Simulation summary

- TaMo8 in I4/mmm, +2.25% shear strain between [001] and [100]: optB88-vdW average DOS within approximately ±0.2 eV of the Fermi level 0.547 states/eV per atom
- Ag3AuC4N4S4 in Pm: r2SCAN mean atomic volume 20.1 Å³ per atom
- NiRhCu8 in P2/m: PET-OMat-S (machine-learned potential) mean atomic volume 12.0 Å³ per atom
- CrB-type zirconium monosilicide, +2.4% uniaxial strain along [010]: AM05 (remark: without LO-TO splitting) maximum zone-center phonon frequency (no LO-TO splitting) 415 cm^-1
- HfTaNi4Si4 in Cmmm, at 5 GPa: r2SCAN (remark: without LO-TO splitting) maximum zone-center phonon frequency (no LO-TO splitting) 567 cm^-1
- Ra2LaBiO6 in R-3: SOGGA (remark: without LO-TO splitting) maximum zone-center phonon frequency (no LO-TO splitting) 642 cm^-1
- ordered In2P0.5Sb0.5Bi in P-4m2: HSE06 (remark: without LO-TO splitting) maximum zone-center phonon frequency (no LO-TO splitting) 267 cm^-1
- RbBiTe2 in R-3m: PBEsol (remark: without LO-TO splitting) maximum zone-center phonon frequency (no LO-TO splitting) 129 cm^-1
- MgCr2SnO6 in R3, on the lattice of MnCr2SnO6: MACE-MPA-0 (machine-learned potential) lowest zone-center optical phonon frequency (negative if imaginary) 179.3 cm^-1
- ε-titanium monoxide, +4.5% biaxial strain in the (0001) plane: LDA average DOS within approximately ±0.2 eV of the Fermi level 0.166 states/eV per atom
- Na2PbSnCl6 in R3: PBEsol (remark: doubtful) effective mass of electrons 1.02 m_0
- Rh3P2 in P-4m2: HSE06 average DOS within approximately ±0.4 eV of the Fermi level 0.338 states/eV per atom
- Hf2CoN in Cmcm, -2.4% uniaxial strain along [010]: r2SCAN (remark: without LO-TO splitting) maximum zone-center phonon frequency (no LO-TO splitting) 501 cm^-1
- Cd5MgS4Se2 in P-3m1: PET-OMAD-S (machine-learned potential) formation energy per atom -0.66 eV/atom
- KRhO2 in R3m: PBEsol lowest zone-center optical phonon frequency (negative if imaginary) 126.1 cm^-1, one-third of the trace of the high-frequency dielectric tensor 6.592, n_avg (long-wavelength limit, mean over directions) 2.568
- La2SeF2Cl2 in R-3m, -1.2% uniaxial strain along [1-100]: HSE06+D3(BJ) calculated bandgap 3.61 eV
- Cu2CdGeSe2S2 in P1: PBEsol+D3 formation energy per atom -0.40 eV/atom
- Al3BP3Sb in Amm2: AK13 harmonic mean of the directional hole effective masses 0.333 m_0
- Mg2PAt in I-42d: PBEsol (remark: without LO-TO splitting) maximum zone-center phonon frequency (no LO-TO splitting) 424 cm^-1
- AlBAs2 in P-4m2, +0.75% biaxial strain in the (001) plane: HSE06 a-axis lattice constant 3.680 Å, lattice parameter c 10.71 Å, density ρ 4.296 g/cm^3, average nearest-neighbor distance 2.248 Å, shortest center-to-vertex distance in the B coordination polyhedron 2.164 Å, longest B–X distance (X = first-shell neighbor) 2.164 Å
- Y2ScCu2AgO6 in C2: MACE-MPA-0+D3(BJ) (machine-learned potential) incompressibility 113 GPa
- Lu2PdAg in P4/mmm, on the lattice of Y2PdAg: r2SCAN average DOS within approximately ±0.2 eV of the Fermi level 0.645 states/eV per atom
- Rb3TlCl4 in I4/mmm, -1.5% biaxial strain in the (100) plane: PET-OMat-S (machine-learned potential) E_strained − E_unstrained 2.019 meV per atom, average of the two in-plane principal stresses (tension taken as positive) -0.619 GPa
- Ti2GaN in P6_3/mmc: PBEsol+SOC average DOS within approximately ±0.2 eV of the Fermi level 0.418 states/eV per atom